gaseous YI3 (name: yttrium triiodide) was studied in B2GP-PLYP-D3(BJ)//ωB97X-D3(BJ) (remark: not checked against measurements; probably a little low, as the bonds to iodine come out too short), where its vertical electron affinity equals 1.60 eV and its E(neutral) − E(anion) at the anion's equilibrium geometry equals 1.79 eV.
gaseous CoCp (name: (cyclopentadienyl)cobalt) was studied in r2SCAN-D4//ωB97X-D3(BJ) (remark: not checked against measurements), where its vertical electron affinity equals 0.95 eV.
gaseous SiFCl (name: chlorofluorosilylene) was studied in CCSD(T)//ωB97X-D3(BJ) (remark: not checked against measurements), where its vertical electron affinity equals 0.51 eV and its E(neutral) − E(anion) at the anion's equilibrium geometry equals 0.98 eV.
Within PBE0-D3(BJ)//ωB97X-D3(BJ), gaseous Mo(MeCp)(CO)(NO) (name: carbonyl(methylcyclopentadienyl)(nitrosyl)molybdenum) (remark: not checked against measurements) is found to have a vertical electron affinity of 1.14 eV, an adiabatic electron affinity EA_ad of 1.49 eV and an E(neutral) − E(anion) at the anion's equilibrium geometry of 1.99 eV.
gaseous ReI4 (name: rhenium tetraiodide) was studied in PBE0-D3(BJ)//ωB97X-D3(BJ) (remark: not checked against measurements; probably a little low, as the bonds to iodine come out too short), where its vertical electron affinity equals 2.71 eV and its E(neutral) − E(anion) at the anion's equilibrium geometry equals 3.88 eV.
gaseous VO(OH)2 (name: dihydroxooxovanadium) was studied in CCSD(T)//ωB97X-D3(BJ) (remark: not checked against measurements; spin-contaminated), where its vertical electron affinity equals 0.73 eV.
gaseous Ir(hfac) (name: (hexafluoroacetylacetonato)iridium) was studied in B2GP-PLYP-D3(BJ)//ωB97X-D3(BJ) (remark: not checked against measurements; spin-contaminated), where its vertical electron affinity equals 1.18 eV.
gaseous CoI3 (name: cobalt triiodide) was studied in PBE0-D3(BJ)//ωB97X-D3(BJ) (remark: not checked against measurements; not a one-electron transition, so may not be a spectrum's first strong band; probably a little low, as the bonds to iodine come out too short), where its vertical electron affinity equals 3.97 eV and its E(neutral) − E(anion) at the anion's equilibrium geometry equals 4.36 eV.
Within CCSD(T)//ωB97X-D3(BJ), gaseous AuBr (name: gold monobromide) (remark: not checked against measurements) is found to have a vertical electron affinity of 2.04 eV, an adiabatic electron affinity EA_ad of 2.15 eV and an E(neutral) − E(anion) at the anion's equilibrium geometry of 2.35 eV.
Within r2SCAN-D4//ωB97X-D3(BJ), gaseous Cu(OH)2 (name: dihydroxocopper) (remark: not checked against measurements; the double hybrid and the other functionals disagree) is found to have a vertical electron affinity of 2.03 eV, an adiabatic electron affinity EA_ad of 2.18 eV and an E(neutral) − E(anion) at the anion's equilibrium geometry of 2.67 eV.
gaseous CBr2 (name: dibromomethylene) was studied in B2GP-PLYP-D3(BJ)//ωB97X-D3(BJ) (remark: not checked against measurements), where its vertical electron affinity equals 1.57 eV, its adiabatic electron affinity EA_ad equals 1.95 eV and its E(neutral) − E(anion) at the anion's equilibrium geometry equals 2.24 eV.
Within ωB97M-V//ωB97X-D3(BJ), gaseous WCl5(OiPr) (name: pentachloro(isopropoxo)tungsten) (remark: not checked against measurements; far from the other functionals) is found to have a vertical electron affinity of 3.71 eV, an adiabatic electron affinity EA_ad of 3.99 eV and an E(neutral) − E(anion) at the anion's equilibrium geometry of 4.17 eV.
Within ωB97M-V//ωB97X-D3(BJ), gaseous Ta(NEt2) (name: (diethylamido)tantalum) (remark: not checked against measurements) is found to have a vertical electron affinity of 0.08 eV, an adiabatic electron affinity EA_ad of 0.18 eV and an E(neutral) − E(anion) at the anion's equilibrium geometry of 0.25 eV.
gaseous MoO2I2 (name: diiododioxomolybdenum) was studied in CCSD(T)//ωB97X-D3(BJ) (remark: not checked against measurements; probably a little low, as the bonds to iodine come out too short), where its vertical electron affinity equals 2.21 eV and its E(neutral) − E(anion) at the anion's equilibrium geometry equals 2.97 eV.
gaseous MoH2 (name: molybdenum dihydride) was studied in ωB97M-V//ωB97X-D3(BJ) (remark: not checked against measurements; spin-contaminated), where its vertical electron affinity equals 0.40 eV.
gaseous LuI3 (name: lutetium triiodide) was studied in r2SCAN-D4//ωB97X-D3(BJ) (remark: not checked against measurements; probably a little low, as the bonds to iodine come out too short), where its vertical electron affinity equals 1.68 eV and its E(neutral) − E(anion) at the anion's equilibrium geometry equals 1.87 eV.